We ran r²SCAN on In<sub>5</sub>CuRh<sub>6</sub> (Cmmm) and found that its ε<sub>2</sub>^inter(0.5 eV) is 30, its ε<sub>2</sub>^inter(0.75 eV) is 24, its ε<sub>2</sub>^inter(1 eV) is 26, its ε<sub>2</sub>^inter(1.25 eV) is 25, its ε<sub>2</sub>^inter(1.5 eV) is 22 and its ε<sub>2</sub>^inter(2 eV) is 20. We ran r²SCAN on Ni<sub>5</sub>Gd (P6/mmm) and found that its ε<sub>2</sub>^inter(0.5 eV) is 74, its ε<sub>2</sub>^inter(0.75 eV) is 47, its ε<sub>2</sub>^inter(1 eV) is 43, its ε<sub>2</sub>^inter(1.25 eV) is 34, its ε<sub>2</sub>^inter(1.5 eV) is 27 and its ε<sub>2</sub>^inter(2 eV) is 24. When Bi<sub>4</sub>Rh<sub>7</sub>S<sub>4</sub> (C2/m) is calculated with r²SCAN, the ε<sub>2</sub>^inter(0.5 eV) is 61, the ε<sub>2</sub>^inter(0.75 eV) is 39, the ε<sub>2</sub>^inter(1 eV) is 36, the ε<sub>2</sub>^inter(1.25 eV) is 27, the ε<sub>2</sub>^inter(1.5 eV) is 22 and the ε<sub>2</sub>^inter(2 eV) is 20. We ran r²SCAN on WNbTa<sub>6</sub> (Cmmm) and found that its ε<sub>2</sub>^inter(3 eV) is 17 and its ε<sub>2</sub>^inter(5 eV) is 17. We ran r²SCAN on Mg2AuZn3 (Fmmm) and found that its ε<sub>2</sub>^inter(0.5 eV) is 100, its ε<sub>2</sub>^inter(0.75 eV) is 69, its ε<sub>2</sub>^inter(1 eV) is 39, its ε<sub>2</sub>^inter(1.25 eV) is 21, its ε<sub>2</sub>^inter(1.5 eV) is 16 and its ε<sub>2</sub>^inter(2 eV) is 18. When Fe<sub>6</sub>Ge<sub>2</sub>Si (P-62m) is calculated with r²SCAN, the ε<sub>2</sub>^inter(0.5 eV) is 38, the ε<sub>2</sub>^inter(0.75 eV) is 40, the ε<sub>2</sub>^inter(1 eV) is 51, the ε<sub>2</sub>^inter(1.25 eV) is 41, the ε<sub>2</sub>^inter(1.5 eV) is 34 and the ε<sub>2</sub>^inter(2 eV) is 26. When Bi<sub>4</sub>GaSr<sub>2</sub> (I4/mmm) is calculated with r2SCAN+rVV10, the ε<sub>2</sub>^inter(0.5 eV) is 47, the ε<sub>2</sub>^inter(0.75 eV) is 31, the ε<sub>2</sub>^inter(1 eV) is 25, the ε<sub>2</sub>^inter(1.25 eV) is 22, the ε<sub>2</sub>^inter(1.5 eV) is 20 and the ε<sub>2</sub>^inter(2 eV) is 14. When Ca<sub>3</sub>Ge<sub>2</sub>N<sub>2</sub> (P2<sub>1</sub>/m) is calculated with r²SCAN, the ε<sub>2</sub>^inter(3 eV) is 6.1 and the ε<sub>2</sub>^inter(5 eV) is 6.4. When Mg<sub>5</sub>La<sub>3</sub> (Cmmm) is calculated with r²SCAN, the ε<sub>2</sub>^inter(0.5 eV) is 60, the ε<sub>2</sub>^inter(0.75 eV) is 53, the ε<sub>2</sub>^inter(1 eV) is 41, the ε<sub>2</sub>^inter(1.25 eV) is 29, the ε<sub>2</sub>^inter(1.5 eV) is 21 and the ε<sub>2</sub>^inter(2 eV) is 17. When GaNi<sub>10</sub>B<sub>3</sub> (Fm-3m) is calculated with r²SCAN, the ε<sub>2</sub>^inter(0.5 eV) is 93, the ε<sub>2</sub>^inter(0.75 eV) is 67, the ε<sub>2</sub>^inter(1 eV) is 57, the ε<sub>2</sub>^inter(1.25 eV) is 38, the ε<sub>2</sub>^inter(1.5 eV) is 28 and the ε<sub>2</sub>^inter(2 eV) is 20. When CaYbAsCl (R3m) is calculated with r2SCAN+rVV10, the ε<sub>2</sub>^inter(3 eV) is 4.1 and the ε<sub>2</sub>^inter(5 eV) is 4.6. When SrTiIr2Al (I-4m2) is calculated with r²SCAN, the ε<sub>2</sub>^inter(0.5 eV) is 66, the ε<sub>2</sub>^inter(0.75 eV) is 30, the ε<sub>2</sub>^inter(1 eV) is 27, the ε<sub>2</sub>^inter(1.25 eV) is 23, the ε<sub>2</sub>^inter(1.5 eV) is 16 and the ε<sub>2</sub>^inter(2 eV) is 21.